Computed values

RuNiSi2 (space group No. 31) / SevenNet-0 (machine-learned potential) / E_form -0.60 eV atom⁻¹
Sc2GaAlO6 (space group No. 187) / GW (G0W0 from PBE) / computed minimum vertical band gap 5.531 eV